DFT-HSE06 run on diamond cubic Si in Fd-3m, C on Si's site next to a vacancy of Si, charge +1, spin 1/2, about C3v symmetry, nucleus: Si with 4 Si at 2.35 to 2.36 Å, 5.55 Å from the atom with the most spin, mean of 3 alike (remark: sensitive to the k-mesh; the isotropic part lacks core polarization) finished: ²⁹Si HFC Axx (principal value of smallest magnitude) = -4.32 MHz, middle principal silicon-29 HFC value by magnitude = -4.72 MHz, largest-magnitude principal value of the ²⁹Si hyperfine tensor = -10.3 MHz
DFT-HSE06 run on 4H-SiC in P63mc, no. 186, Si-site vacancy paired with Cl incorporated on the C sublattice, 4H polytype, charge +2, spin 3/2, on the hexagonal site of Si and the quasi-cubic site of C, about Cs symmetry, nucleus: Si with 4 C at 1.85 to 1.90 Å, 1.85 Å from the atom with the most spin, mean of 2 alike (remark: a state with opposed spins is lower; the ground state is unsure; the isotropic part lacks core polarization) finished: ²⁹Si HFC Axx (principal value of smallest magnitude) = 10.8 MHz, middle principal silicon-29 HFC value by magnitude = 11.1 MHz, largest-magnitude principal value of the ²⁹Si hyperfine tensor = 11.3 MHz
DFT-HSE06 run on β-Si3N4 in P63/m, no. 176, Mg incorporated on the Si sublattice, charge -1, spin 1/2, about Cs symmetry, nucleus: Si with 4 N at 1.64 to 1.77 Å, 3.52 Å from the atom with the most spin, mean of 2 alike (remark: the isotropic part lacks core polarization) finished: ²⁹Si HFC Axx (principal value of smallest magnitude) = 2.58 MHz, middle principal silicon-29 HFC value by magnitude = 3.70 MHz, largest-magnitude principal value of the ²⁹Si hyperfine tensor = 3.79 MHz
DFT-HSE06 run on quartz (SiO2) in P3221, no. 154, H interstitial paired with P incorporated on the Si sublattice, charge +1, spin 1/2, about C1 symmetry, nucleus: Si with 4 O at 1.59 to 1.68 Å, 2.83 Å from the atom with the most spin (remark: this charge is never the stable one; the isotropic part lacks core polarization) finished: ²⁹Si HFC Axx (principal value of smallest magnitude) = 1.61 MHz, middle principal silicon-29 HFC value by magnitude = 3.65 MHz, largest-magnitude principal value of the ²⁹Si hyperfine tensor = 3.88 MHz